DFT results

Crystal	Space group	Case	Functional	Result
CaGdPTe	R3m	-	AM05+U	net magnetic moment 1.75 μB/atom
Ag2 Ba2 Se1 Te2	C2/m	-	r2SCAN meta-GGA	calculated smallest direct gap 1.570 eV
NiAu	R-3m	on the lattice of PdAu	WC	calculated band gap 0.00 eV
Co1 Cu1 Ni1 W1	Pmmm	-	HSEsol	density of states within about 0.2 eV of the Fermi level 0.859 states/eV per atom; mean Fermi velocity 3.462 10⁵ m/s